Computed values

rhombohedral Sr6CaZrB6O18 (R-3, no. 148), V_O, Wyck. 18f, x/a = 0.01, y/b = 0.26, z/c = 0.19 by r2SCAN with HSE06 band edges -> transition level above valence band (+2/0) 3.85 eV, transition level below conduction band (+2/0) 2.23 eV, transition level above valence band (0/-1) 5.52 eV, transition level below conduction band (0/-1) 0.56 eV
CuScHfS4 (Imma), N on S's site, site 8h at 0 0.01 0.25 by r2SCAN with HSE06 band edges -> transition level above valence band (0/-1) 0.01 eV, transition level below conduction band (0/-1) 0.89 eV
monoclinic HZO (Pc, no. 7), Al_Zr-H_i pair, long-range-ordered alloy by DFT-r2SCAN -> transition level above valence band (+1/0) -0.07 eV, transition level above valence band (0/-2) 3.59 eV
orthorhombic lead bromide iodide (Pnma, no. 62), H_i by DD-RSH-CAM -> transition level above valence band (+1/-1) 2.33 eV, transition level below conduction band (+1/-1) 1.30 eV
TaRuSb (F-43m), Sb vacancy by DFT-HSE06 -> transition level above valence band (+1/0) 0.79 eV, transition level below conduction band (+1/0) 0.51 eV, transition level above valence band (0/-1) 0.87 eV, transition level below conduction band (0/-1) 0.43 eV, transition level above valence band (-1/-2) 1.03 eV, transition level below conduction band (-1/-2) 0.26 eV
rock-salt aluminum nitride, N_i by r2SCAN with HSE06 band edges -> transition level above valence band (+2/+1) 0.19 eV, transition level below conduction band (+2/+1) 5.87 eV, transition level above valence band (0/-1) 2.24 eV, transition level below conduction band (0/-1) 3.82 eV
tetragonal ZnCdHg2S4 (I-42m, no. 121), V_Zn by DD-RSH-CAM -> transition level above valence band (+4/+2) 0.63 eV, transition level below conduction band (+4/+2) 1.11 eV, transition level above valence band (+2/0) 0.93 eV, transition level below conduction band (+2/0) 0.80 eV, transition level above valence band (0/-2) 1.15 eV, transition level below conduction band (0/-2) 0.58 eV
tetragonal Zn5TeSe4 (I-4m2, no. 119), H_i by DFT-HSE06 -> transition level above valence band (+1/-1) 1.36 eV, transition level below conduction band (+1/-1) 0.71 eV
rhombohedral tricalcium tungstate (R-3, no. 148), V_O, Wyck. 18f, x/a = 0.03, y/b = 0.19, z/c = 0.4 by DD-RSH-CAM (remark: further charges may be stable) -> transition level above valence band (+2/+1) 4.53 eV, transition level below conduction band (+2/+1) 1.91 eV, transition level above valence band (+1/0) 5.20 eV, transition level below conduction band (+1/0) 1.25 eV
orthorhombic Cd3MgTe4 (Amm2, no. 38), H_i by DFT-HSE06 -> transition level above valence band (+1/-1) 1.12 eV, transition level below conduction band (+1/-1) 0.80 eV
Ag2CdSiTe2Se2 (C2), F on Te's site by DFT-HSE06 -> transition level above valence band (+1/0) 1.31 eV, transition level below conduction band (+1/0) 0.01 eV
monoclinic Ag6W3O20Te4 (C2/c, no. 15), Sb_Te, Wyck. 8f, x/a = 0.23, y/b = 0.37, z/c = 0.65 by r2SCAN with HSE06 band edges (remark: further charges may be stable) -> transition level above valence band (0/-1) 0.92 eV, transition level below conduction band (0/-1) 2.97 eV
rhombohedral CuGeAsS (R3m, no. 160), F_S by r2SCAN with HSE06 band edges -> transition level above valence band (+1/0) 0.37 eV, transition level below conduction band (+1/0) 0.02 eV
beta-gallium oxide, S_O-V_O pair by DFT-r2SCAN (remark: S_O–v_O(+6) may not be converged; the host may rearrange around S_O–v_O(+6)) -> transition level above valence band (+6/+4) -0.53 eV
rhombohedral InCdAsS (R3m, no. 160), V_In by r2SCAN+rVV10 with HSE06 band edges (remark: further charges may be stable) -> transition level above valence band (+1/-2) 0.76 eV, transition level below conduction band (+1/-2) 0.15 eV
trigonal Cd2Na14O9 (P-3, no. 147), Na_i by r2SCAN with HSE06 band edges -> transition level above valence band (+1/0) 2.79 eV, transition level below conduction band (+1/0) 0.09 eV
lithiowodginite (Ta3LiO8), O_i by DFT-HSE06 -> transition level above valence band (0/-2) 2.52 eV, transition level below conduction band (0/-2) 2.42 eV
tetragonal Bi2TbO4Br (P4/mmm, no. 123), Sn_Bi by DFT-HSE06 (remark: 4f levels left out) -> transition level above valence band (+1/0) 1.20 eV, transition level below conduction band (+1/0) 1.07 eV, transition level above valence band (0/-1) 1.58 eV, transition level below conduction band (0/-1) 0.69 eV
zinc-blende GaAs (F-43m), Be on Ga's site next to Ga on As's site by DFT-r2SCAN (remark: at or just beyond a band edge in HSE06) -> transition level above valence band (-2/-3) 1.22 eV
rhombohedral strontium titanate (R-3c, no. 167), Ti_Sr by DFT-HSE06 (remark: further charges may be stable; By its imaginary polar vibration the perfect crystal would distort at 0 K, and these numbers are for the undistorted form) -> transition level above valence band (+2/+1) 2.60 eV, transition level below conduction band (+2/+1) 0.80 eV
BiSnSbO6 (P-31c), N on O's site by r2SCAN with HSE06 band edges -> transition level above valence band (+3/0) 0.08 eV, transition level below conduction band (+3/0) 3.36 eV, transition level above valence band (0/-1) 1.20 eV, transition level below conduction band (0/-1) 2.24 eV
rhombohedral Al3LiCs2F12 (R-3m, no. 166), Al_Li by r2SCAN with HSE06 band edges (remark: further charges may be stable) -> transition level above valence band (+2/0) 8.26 eV, transition level below conduction band (+2/0) 1.35 eV
Lu4Zr3O12 (P1), Nb on Zr's site, site 1a at 0.39 0.69 0.86 by DFT-HSE06 (remark: further charges may be stable) -> transition level above valence band (+1/0) 3.89 eV, transition level below conduction band (+1/0) 2.07 eV, transition level above valence band (0/-1) 4.89 eV, transition level below conduction band (0/-1) 1.07 eV, transition level above valence band (-1/-3) 5.41 eV, transition level below conduction band (-1/-3) 0.54 eV
h-BN (P63/mmc), C on N's site next to C on N's site by PBE0 -> transition level above valence band (+1/0) 0.66 eV, transition level above valence band (0/-1) 2.51 eV, transition level above valence band (-1/-2) 4.19 eV
BiB2O4F (P32), B vacancy, site 3a at 0.02 0.4 0.45 by r2SCAN with HSE06 band edges (remark: further charges may be stable) -> transition level above valence band (+3/+2) 0.03 eV, transition level below conduction band (+3/+2) 5.92 eV, transition level above valence band (+2/+1) 1.25 eV, transition level below conduction band (+2/+1) 4.71 eV, transition level above valence band (+1/-1) 1.96 eV, transition level below conduction band (+1/-1) 3.99 eV
tetragonal tribarium silicate (I4/mcm, no. 140), Cl_O, 4c (0, 0, 0) by DD-RSH-CAM (remark: further charges may be stable) -> transition level above valence band (+1/0) 5.90 eV, transition level below conduction band (+1/0) 0.62 eV
trigonal HgMgSe2 (P3m1, no. 156), Li_Mg by DFT-HSE06 -> transition level above valence band (0/-1) 0.06 eV, transition level below conduction band (0/-1) 1.08 eV
beta-silver aluminate, Ti_Al by DFT-HSE06 -> transition level above valence band (+1/0) 2.32 eV, transition level below conduction band (+1/0) 0.07 eV
triclinic cadmium pyroborate (P-1, no. 2), Er_Cd, on the 2i (0.25, 0.78, 0.63) site by r2SCAN with HSE06 band edges (remark: 4f levels left out) -> transition level above valence band (+1/0) 4.28 eV, transition level below conduction band (+1/0) 0.08 eV
brannerite-type zinc metavanadate, N_O, on the 4i (0.35, 0, 0.89) site by DFT-HSE06 -> transition level above valence band (+3/+2) 1.62 eV, transition level below conduction band (+3/+2) 2.20 eV
orthorhombic In5Ba2P5 (Pnma, no. 62), S_P, 4c (0.38, 0.25, 0.51) by r2SCAN+rVV10 with HSE06 band edges -> transition level above valence band (+1/0) 0.84 eV, transition level below conduction band (+1/0) 0.02 eV
karrooite (MgTi2O5) (Cmcm), interstitial Mg by r2SCAN with HSE06 band edges (remark: further charges may be stable) -> transition level above valence band (+2/+1) 3.99 eV, transition level below conduction band (+2/+1) 0.49 eV